transition-state theory on rev-vdW-DF2//r2SCAN+rVV10 gives bis(cyclopentadienyl)dihydridomolybdenum adsorbed on amorphous HfO2 with 6.7 OH per 100 Å² of surface (supercell area 1.19 nm², p_gas = 10 Pa) (remark: not checked against measurements; one patch of a glass that a learned potential made) a log10 of the equilibrium fractional coverage by the intact molecule, ignoring reactions (250 °C) of -3.8.
transition-state theory on r2SCAN+rVV10 predicts that Co(CO)3(NO) adsorbed on bare TiN(100) (1.16 nm² cell, gas at 10 Pa) (remark: not checked against measurements; its electronic state is in doubt; the adsorbed molecule has a nearly broken bond) has a log10 of the equilibrium fractional coverage by the intact molecule, ignoring reactions (250 °C) of 0.0.